DFT results

With r²SCAN, we obtain for LiBa2CaBiI4 (Cmc21) an energy of formation of -1.65 eV/atom.

Calculations on MoRe2AlSi (#107) with r²SCAN yield a net moment of 0.00 μB/atom.

Calculations on Pd5TlAs (#123) with r2SCAN+rVV10 yield a theoretical band gap of 0.00 eV.

Calculations on a (010)-oriented surface of CoRh3O6 (#4) (nonmagnetic calculation) with r²SCAN (remark: may be polar) yield a surface energy of 1.99 J/m2.

With HSE06+D3, we obtain for CuAlP2S6 (P-3) an energy of formation of -0.55 eV/atom.

Calculations on Cu3Te2 (#129) (compare: elements) with LDA yield a volume in LDA of 18.18 Å³ per atom and a formation energy in LDA of 0.000 eV per atom.

Calculations on LaPdSbO6 (#149) with HSE06 yield a theoretical band gap of 3.58 eV.

Calculations on GdFeBr (P-3m1) with r2SCAN+rVV10 yield a volume of 24.0 Å³/atom.

With HSE06+D3, we obtain for Pb2OS (#129) a theoretical band gap of 2.01 eV.

With HSE06, we obtain for InSbO4 (P21/c) a theoretical least direct gap of 2.45 eV.

Calculations on rhodium dioxide (#136) with r²SCAN yield a net moment of 0.23 μB/atom.

Calculations on an equimolar H/OLi/SH monolayer on the silicon face of cubic SiC(111) under a strain of −0.5% with PBEsol yield a grafting energy of -0.864 eV per site.

With r2SCAN+rVV10, we obtain for ZrTaSe4 (#10) a volume of 23.6 Å³/atom.

With r²SCAN, we obtain for the (10-10) surface of CaBeSi (P63/mmc) a surface energy of 1.11 J/m2.

Calculations on LiSc2Po2Te2 (#164) with r2SCAN+rVV10 yield a net moment of 0.00 μB/atom.

Calculations on CuMgF4 (Cmmm) with r²SCAN yield a net moment of 0.00 μB/atom.